First-principles data

Task: estimate the hybrid DFT (HSE06) result for wurtzite Zn0.67Mg0.33O with Sc on 12.5% of the cation sites and compensating vacancies on 6.25% of the cation sites (stress-free, one quasi-random Zn23Mg16Sc6O48 cell, single domain) (remark: not checked against measurements).
Answer: elastic constant C11 172 GPa, elastic constant C12 101 GPa, elastic constant C13 84 GPa, elastic constant C33 106 GPa and elastic constant C44 48 GPa

Task: estimate the DFT (LDA) result for Pca2₁ Hf0.25Zr0.75O2 with 3.12% Ti on the cation sites (stress-free, one Zr24Hf7TiO64 SQS, monodomain, 1 = long axis, 3 = polarization direction with fluorite as the nonpolar reference) (remark: not checked against measurements).
Answer: elastic constant C11 400 GPa, elastic constant C22 397 GPa, elastic constant C33 378 GPa, elastic constant C23 132 GPa, elastic constant C13 125 GPa and elastic constant C12 162 GPa

Q: What does DFT-PBEsol give for wurtzite ZnO doped with Ge (2.08% of cation sites), charge-compensated by cation vacancies (2.08% of cation sites) (fully relaxed, single Zn46GeO48 SQS, single domain) (remark: not checked against measurements)?
A: The elastic constant C11 is 188 GPa, the elastic constant C12 is 113 GPa, the elastic constant C13 is 100 GPa, the elastic constant C33 is 202 GPa and the elastic constant C44 is 35 GPa.

Task: estimate the hybrid DFT (HSE06) result for wurtzite ZnO with Co on 4.17% of the cation sites (stress-free, one quasi-random Zn46Co2O48 cell, single domain) (remark: not checked against measurements).
Answer: elastic constant C11 213 GPa, elastic constant C12 121 GPa, elastic constant C13 105 GPa, elastic constant C33 218 GPa and elastic constant C44 43 GPa

Q: What does DFT (r2SCAN) give for holmium-doped HfO2 in the polar Pca2_1 phase, Ho on 6.25% of cation sites with compensating V_O on 1.56% of O sites (stress-free, one Hf30Ho2O63 SQS, monodomain, 1 = long axis, 3 = polarization direction with fluorite as the nonpolar reference) (remark: not checked against measurements)?
A: The elastic constant C11 is 366 GPa, the elastic constant C22 is 396 GPa, the elastic constant C33 is 394 GPa, the elastic constant C23 is 129 GPa, the elastic constant C13 is 110 GPa and the elastic constant C12 is 143 GPa.

Q: What does r2SCAN+rVV10 give for wurtzite ZnO doped with Zr (4.17% of cation sites), charge-compensated by cation vacancies (4.17% of cation sites) (fully relaxed, single Zn44Zr2O48 SQS, single domain) (remark: not checked against measurements)?
A: The elastic constant C11 is 184 GPa, the elastic constant C12 is 116 GPa, the elastic constant C13 is 103 GPa, the elastic constant C33 is 167 GPa and the elastic constant C44 is 34 GPa.

Task: estimate the DFT-PBEsol result for wurtzite Zn0.67Mg0.33O doped with 16.7% Ca on the cation sites (fully relaxed, single Zn24Mg16Ca8O48 SQS, single domain) (remark: not checked against measurements).
Answer: elastic constant C11 173 GPa, elastic constant C12 107 GPa, elastic constant C13 97 GPa, elastic constant C33 132 GPa and elastic constant C44 40 GPa

Q: What does DFT-PBEsol give for polar orthorhombic (Pca21) ZrO2 with Se on 3.12% of the anion sites (stress-free, Zr32O62Se2 cell, single domain, axis 1 the long one and 3 along the polarization as counted from fluorite) (remark: not checked against measurements)?
A: The elastic constant C11 is 342 GPa, the elastic constant C22 is 316 GPa, the elastic constant C33 is 316 GPa, the elastic constant C23 is 118 GPa, the elastic constant C13 is 108 GPa and the elastic constant C12 is 160 GPa.

Task: estimate the hybrid DFT (HSE06) result for wurtzite ZnS doped with 4.17% Cd on the cation sites (fully relaxed, single Zn46Cd2S48 SQS, single domain) (remark: not checked against measurements).
Answer: elastic constant C11 120 GPa, elastic constant C12 56 GPa, elastic constant C13 43 GPa, elastic constant C33 140 GPa and elastic constant C44 28 GPa

Q: What does DFT-PBEsol give for polar orthorhombic ZrO2 (space group Pca2_1) with 6.25% of the cations replaced by Ca and 6.25% by Mo (stress-free, one Zr28Ca2Mo2O64 SQS, monodomain, 1 = long axis, 3 = polarization direction with fluorite as the nonpolar reference) (remark: not checked against measurements)?
A: The elastic constant C11 is 308 GPa, the elastic constant C22 is 341 GPa, the elastic constant C33 is 337 GPa, the elastic constant C23 is 113 GPa, the elastic constant C13 is 93 GPa and the elastic constant C12 is 118 GPa.

Q: What does DFT (LDA) give for polar orthorhombic (Pca21) Hf0.5Zr0.5O2 with Mg on 6.25% of the cation sites and Nb on 12.5% of the cation sites (stress-free, one quasi-random Hf13Zr13Nb4Mg2O64 cell, single domain, axis 1 the long one and 3 along the polarization as counted from fluorite) (remark: not checked against measurements)?
A: The elastic constant C11 is 385 GPa, the elastic constant C22 is 385 GPa, the elastic constant C33 is 374 GPa, the elastic constant C23 is 129 GPa, the elastic constant C13 is 116 GPa and the elastic constant C12 is 154 GPa.

Task: estimate the DFT (r2SCAN) result for polar orthorhombic ZrO2 (space group Pca2_1) with 6.25% of the cations replaced by Mg and 12.5% by Ta (stress-free, one Zr26Ta4Mg2O64 SQS, monodomain, 1 = long axis, 3 = polarization direction with fluorite as the nonpolar reference) (remark: not checked against measurements).
Answer: elastic constant C11 306 GPa, elastic constant C22 372 GPa, elastic constant C33 369 GPa, elastic constant C23 118 GPa, elastic constant C13 81 GPa and elastic constant C12 115 GPa